A neutral zinc vacancy defect (Vac_Zn) (site 2 of 3) in Se5TeZn6 (P31m, No. 157) (36 atoms/cell) was studied in mTASK (remark: doubtful), where its total magnetic moment per cell equals 0.206 Bohr magnetons and its maximum local spin moment equals 0.045 Bohr magnetons.

A neutral O vacancy (site 4 of 5) in LiMnPO5 (P-1) (32-atom cell) was studied in AM05+U, where its total magnetic moment per cell equals 0.001 Bohr magnetons and its maximum local spin moment equals 3.737 Bohr magnetons.

Within r²SCAN, an arsenic dopant on a sulfur site (As_S) in Be2STe (I-42d, No. 122) (1 out of 8) (remark: doubtful) is found to have a total magnetic moment per cell of 0.327 Bohr magnetons and a maximum local spin moment of 0.087 Bohr magnetons.

Within r2SCAN+D3(BJ), a phosphorus dopant on a selenium site (P_Se) (site 1 of 4) in Cd3Mg3Se4Te2 (P3m1, No. 156) (1 out of 16) (remark: doubtful: the moment doesn't fit the electron count, so bands are partly filled on this k-mesh) is found to have a total magnetic moment per cell of 0.555 Bohr magnetons and a maximum local spin moment of 0.066 Bohr magnetons.

F substituting for O (2-fold site) in LiNbO3 (Pm) (1 in 18) was studied in N12 (remark: doubtful), where its total magnetic moment per cell equals 0.338 Bohr magnetons and its maximum local spin moment equals 0.052 Bohr magnetons.

V substituting for Ti in a sheet of TiCl2 (1 in 12) was studied in HSE, where its total magnetic moment per cell equals 1 Bohr magnetons and its maximum local spin moment equals 2.337 Bohr magnetons.

Nb substituting for Ge in Tl2GeS3 (P-1) (1 in 6) was studied in r2SCAN+rVV10, where its total magnetic moment per cell equals 1 Bohr magnetons and its maximum local spin moment equals 0.489 Bohr magnetons.

A mercury dopant on a gallium site (Hg_Ga) in Al4GaN5 (I4/m, No. 87) (1 out of 4) was studied in r²SCAN (remark: doubtful: the moment doesn't fit the electron count, so bands are partly filled on this k-mesh), where its total magnetic moment per cell equals 0.852 Bohr magnetons and its maximum local spin moment equals 0.159 Bohr magnetons.

An arsenic dopant on a selenium site (As_Se) (next to 1 Cd and 3 Mg) in CdMgSe3Zn (P3m1, No. 156) (1 out of 12) was studied in GGA-PBEsol (remark: doubtful: the moment doesn't fit the electron count, so bands are partly filled on this k-mesh), where its total magnetic moment per cell equals 0.778 Bohr magnetons and its maximum local spin moment equals 0.272 Bohr magnetons.

As substituting for O (site 1 of 4) in SrAl4O7 (C2/c) (1 in 28) was studied in r²SCAN, where its total magnetic moment per cell equals 1 Bohr magnetons and its maximum local spin moment equals 0.343 Bohr magnetons.

Within DFT-LDA, a neutral antimony vacancy defect (Vac_Sb) in F13KSb4 (I-4, No. 82) (36 atoms/cell) is found to have a total magnetic moment per cell of 1 Bohr magnetons and a maximum local spin moment of 0.588 Bohr magnetons.

A rhenium dopant on a magnesium site (Re_Mg) in magnesium peroxide (Pa-3, No. 205) (1 out of 8) was studied in HSE06+SOC, where its total magnetic moment per cell equals 3.013 Bohr magnetons, its maximum local spin moment equals 0.696 Bohr magnetons and its magnitude of the largest atomic orbital magnetic moment equals 0.053 Bohr magnetons.

A cadmium dopant on a silver site (Cd_Ag) (site 1 of 3) in Ag3CsF6 (P1, No. 1) (1 out of 9) was studied in SOGGA (remark: doubtful), where its total magnetic moment per cell equals 0.000 Bohr magnetons and its maximum local spin moment equals 0.000 Bohr magnetons.

Ag4As4K5Na2Sr (P1, No. 1) (two dopants in close proximity) was studied in r²SCAN (remark: doubtful: the cells may be in different spin or electronic states, so their differences needn't come from the stated change), where its total magnetic moment per cell equals 0.500 Bohr magnetons.

An iron dopant on a zinc site (Fe_Zn) in Hg2Se3TeZn2 (P-4m2, No. 115) (1 out of 8) was studied in r2SCAN+rVV10, where its total magnetic moment per cell equals 4.074 Bohr magnetons and its maximum local spin moment equals 3.498 Bohr magnetons.

Within r²SCAN, a scandium dopant on a silver site (Sc_Ag) in tetragonal silver gallium sulfide (1 out of 16) (remark: doubtful: the moment doesn't fit the electron count, so bands are partly filled on this k-mesh) is found to have a total magnetic moment per cell of 1.75 Bohr magnetons and a maximum local spin moment of 0.689 Bohr magnetons.